Simulation summary

| crystal | case | method | remark | minimum energy thermochemically required for the reaction at 0 K [eV] |
|---|---|---|---|---|
| the gas-phase dissociative electron attachment e⁻ + AuMe(N2) → AuMe⁻ + N2 | - | ωB97M-V//ωB97X-D3(BJ) | not checked against measurements | 0.04 |
| loss of O⁻ from FeOBr on gas-phase electron attachment to leave neutral FeBr | - | ωB97M-V//ωB97X-D3(BJ) | not checked against measurements; unsure, as CCSD(T) disagrees; a ground state's spin is unsure | 2.99 |
| gas-phase dissociative electron attachment e⁻ + MeCH=NH → HCNH + CH3⁻ | parent molecule: ethanimine | CCSD(T)//ωB97X-D3(BJ) | not checked against measurements | 3.74 |
| gas-phase ion-pair formation e⁻ + SiH2(SiMe3) → SiH(SiMe3)⁺ + H⁻ + e⁻ | - | CCSD(T)//ωB97X-D3(BJ) | not checked against measurements | 9.94 |
| reaction RhCl3(g) + e⁻ → RhCl2⁻(g) + Cl(g) | - | B2GP-PLYP-D3(BJ)//ωB97X-D3(BJ) | not checked against measurements; a ground state's spin is unsure | -1.22 |
| the gas-phase dissociative ionization e⁻ + SnH → Sn + H⁺ + 2 e⁻ | - | CCSD(T)//ωB97X-D3(BJ) | not checked against measurements; an atom's spin-orbit lowering may be too small | 16.12 |
| loss of Cl⁻ from PtCl2(CO) on gas-phase electron attachment to leave neutral PtCl(CO) | - | CCSD(T)//ωB97X-D3(BJ) | not checked against measurements | -0.98 |
| gas-phase dissociative electron attachment e⁻ + Si(nPr)Cl3 → Si(nPr)Cl2⁻ + Cl | - | B2GP-PLYP-D3(BJ)//ωB97X-D3(BJ) | not checked against measurements | 2.60 |
| gas-phase dissociative ionization e⁻ + YCl2(SMe) → YCl2⁺ + SMe + 2 e⁻ | - | PBE0-D3(BJ)//ωB97X-D3(BJ) | not checked against measurements | 10.26 |
| gas-phase dissociative electron attachment e⁻ + SiMe2(iPr) → SiMe2⁻ + iPr | - | B2GP-PLYP-D3(BJ)//ωB97X-D3(BJ) | not checked against measurements | 1.96 |
| I-atom loss on electron ionization of gaseous C2F3I (products: C2F3⁺ + I + 2 e⁻) | parent molecule: trifluoroiodoethylene | CCSD(T)//ωB97X-D3(BJ) | a ground state's spin is unsure | 12.97 |
| electron-attachment-induced NH3 loss from gas-phase Ni(CO)2(NH3) giving Ni(CO)2⁻ | - | PBE0-D3(BJ)//ωB97X-D3(BJ) | not checked against measurements; the double hybrid and the other functionals disagree | 0.26 |